According to rev-vdW-DF2, an ordered monolayer of the thiol C8H18S (R-SH → RS* + H*, R = octyl, H* on a surface anion) on bare rutile TiO2(110) (remark: not checked against measurements; sensitive to the slab's thickness; a small difference, which magnifies errors; at one density or more, protons moved, so the layer isn't quite the equation's product) has a reaction energy per additional molecule as coverage goes from 2.61 to 3.49 nm⁻² (negative if favourable) of -1.3 eV. According to optB88-vdW//r²SCAN+rVV10, an inhibitor layer of trimethylamine (bound by NMe3 → C3H8N* + ½ H2) on bare W(110) (1.48 nm² cell) (remark: r2SCAN+rVV10 missed its lab check on layers' densities and losses; its electronic state is in doubt) has a mean reaction energy of the molecules added between 1.3 and 2 per nm² of -0.90 eV, a mean reaction energy of the molecules added between 2 and 2.7 per nm² of -1.02 eV, a mean reaction energy of the molecules added between 2.7 and 3.4 per nm² of -0.11 eV and a mean reaction energy of the molecules added between 3.4 and 4 per nm² of 0.20 eV.